Task: estimate the bond-order (force field) result for zincblende cadmium selenide (+3% uniaxial strain along [001], other dimensions held).
Answer: energy difference ΔE with respect to the unstrained lattice 5.647 meV/atom and uniaxial stress σ (positive in tension) 2.123 GPa

Task: estimate the Tersoff (force field) result for beta-beryllia (-2% biaxial strain in the (001) plane).
Answer: energy difference ΔE with respect to the unstrained lattice 12.27 meV/atom and direction-averaged in-plane stress σ$_{ip}$ (positive for tension) -12.69 GPa

Task: estimate the GGA-PBEsol result for In$_{7}$PAs$_{6}$ (R3) (-1.5% biaxial strain in the (11-20) plane).
Answer: energy difference ΔE with respect to the unstrained lattice 4.066 meV/atom and direction-averaged in-plane stress σ$_{ip}$ (positive for tension) -1.604 GPa

Task: estimate the PBE+D3(BJ) result for trigonal Se (P3221) (-4.5% uniaxial strain along [1-100], other dimensions held).
Answer: energy difference ΔE with respect to the unstrained lattice 7.225 meV/atom and uniaxial stress σ (positive in tension) -2.241 GPa

Q: What does GFN1-xTB (tight binding) give for a two-dimensional structure of WSSe (+0.8% biaxial strain in its plane)?
A: The energy difference ΔE with respect to the unstrained lattice is 1.577 meV/atom and the mean normal membrane stress (tension positive) is 1.013 N/m.

Task: estimate the GGA-PBE result for Zr2MnCoSe2 (R3m) (-3% biaxial strain in the (0001) plane).
Answer: energy difference ΔE with respect to the unstrained lattice 21.01 meV/atom and direction-averaged in-plane stress σ$_{ip}$ (positive for tension) -6.639 GPa

Q: What does GFN1-xTB (tight binding) give for AlGa$_{2}$P$_{3}$ (Cmc2$_{1}$) (+2.4% biaxial strain in the (100) plane, other dimensions held)?
A: The energy difference ΔE with respect to the unstrained lattice is 12.57 meV/atom and the direction-averaged in-plane stress σ$_{ip}$ (positive for tension) is 3.601 GPa.

Q: What does PET-OMat-S (machine-learned potential) give for NbWCN (Pmm2) (-4.5% biaxial strain in the (010) plane)?
A: The energy difference ΔE with respect to the unstrained lattice is 117.1 meV/atom and the direction-averaged in-plane stress σ$_{ip}$ (positive for tension) is -39.83 GPa.

Q: What does EAM (force field) give for cubic Laves phase PbAu$_{2}$ (-1% biaxial strain in the (001) plane)?
A: The energy difference ΔE with respect to the unstrained lattice is 1.240 meV/atom and the direction-averaged in-plane stress σ$_{ip}$ (positive for tension) is -0.953 GPa.

Task: estimate the GGA-PBE result for a two-dimensional structure of Re$_{3}$Te$_{2}$Se$_{2}$Br (+1% biaxial strain in its plane).
Answer: energy difference ΔE with respect to the unstrained lattice 1.046 meV/atom and mean normal membrane stress (tension positive) 0.778 N/m

Task: estimate the LDA result for GeSi$_{2}$O$_{6}$ (C2) (+3.6% biaxial strain in the (010) plane, other dimensions held).
Answer: energy difference ΔE with respect to the unstrained lattice 12.60 meV/atom and direction-averaged in-plane stress σ$_{ip}$ (positive for tension) 4.359 GPa

Q: What does MEAM (force field) give for Pd (Fm-3m) (-1% biaxial strain in the (001) plane)?
A: The energy difference ΔE with respect to the unstrained lattice is 1.426 meV/atom and the direction-averaged in-plane stress σ$_{ip}$ (positive for tension) is -1.600 GPa.

Task: estimate the PET-OMat-S (machine-learned potential) result for rock-salt HfN (Fm-3m) (-0.8% biaxial strain in the (001) plane).
Answer: energy difference ΔE with respect to the unstrained lattice 2.769 meV/atom and direction-averaged in-plane stress σ$_{ip}$ (positive for tension) -4.874 GPa

Task: estimate the GGA-PBEsol result for Pb2HfTiO6 (I4/m) (+0.8% biaxial strain in the (001) plane).
Answer: energy difference ΔE with respect to the unstrained lattice 1.339 meV/atom and direction-averaged in-plane stress σ$_{ip}$ (positive for tension) 2.369 GPa

Task: estimate the PET-OMAD-S (machine-learned potential) result for Ta2NbSi6 (C222) (+1.6% biaxial strain in the (001) plane).
Answer: energy difference ΔE with respect to the unstrained lattice 7.454 meV/atom and direction-averaged in-plane stress σ$_{ip}$ (positive for tension) 5.050 GPa

Task: estimate the PET-MAD-S 1.6 (machine-learned potential) result for rocksalt strontium selenide (+3% biaxial strain in the (001) plane, other dimensions held).
Answer: energy difference ΔE with respect to the unstrained lattice 18.38 meV/atom and direction-averaged in-plane stress σ$_{ip}$ (positive for tension) 2.928 GPa

Task: estimate the GGA-PBEsol result for ordered Hg$_{0.5}$Zn$_{0.5}$Te (R3m) (+1% biaxial strain in the (11-20) plane).
Answer: energy difference ΔE with respect to the unstrained lattice 1.428 meV/atom and direction-averaged in-plane stress σ$_{ip}$ (positive for tension) 0.778 GPa

Task: estimate the PBE+D3(BJ) result for ZrSnS2Se2 (Cm) (+1.2% biaxial strain in the (100) plane).
Answer: energy difference ΔE with respect to the unstrained lattice 2.073 meV/atom and direction-averaged in-plane stress σ$_{ip}$ (positive for tension) 1.273 GPa

Q: What does SevenNet-0 (machine-learned potential) give for Ru$_{2}$SrAs$_{2}$ (I4/mmm) (-1% uniaxial strain along [100])?
A: The energy difference ΔE with respect to the unstrained lattice is 0.523 meV/atom and the uniaxial stress σ (positive in tension) is -0.843 GPa.

Task: estimate the GGA-PBEsol result for Ge$_{5}$Si (Imm2) (+0.75% biaxial strain in the (001) plane).
Answer: energy difference ΔE with respect to the unstrained lattice 1.036 meV/atom and direction-averaged in-plane stress σ$_{ip}$ (positive for tension) 0.982 GPa

Q: What does CHGNet 0.3.0 (machine-learned potential) give for AlIn$_{2}$Cu$_{3}$O$_{6}$ (C2/m) (+1% uniaxial strain along [100])?
A: The energy difference ΔE with respect to the unstrained lattice is 0.699 meV/atom and the uniaxial stress σ (positive in tension) is 1.747 GPa.

Task: estimate the GFN1-xTB (tight binding) result for ordered Ge$_{0.625}$Sn$_{0.375}$ (P3m1) (-2% biaxial strain in the (11-20) plane).
Answer: energy difference ΔE with respect to the unstrained lattice 6.614 meV/atom and direction-averaged in-plane stress σ$_{ip}$ (positive for tension) -1.873 GPa

Task: estimate the GGA-PBEsol result for CuAu-ordered GaInP2 (P-4m2) (+0.8% biaxial strain in the (001) plane).
Answer: energy difference ΔE with respect to the unstrained lattice 0.901 meV/atom and direction-averaged in-plane stress σ$_{ip}$ (positive for tension) 0.852 GPa

Q: What does LDA give for MoSiC$_{2}$ (P-4m2) (+3% biaxial strain in the (001) plane) (remark: doubtful)?
A: The energy difference ΔE with respect to the unstrained lattice is 17.38 meV/atom.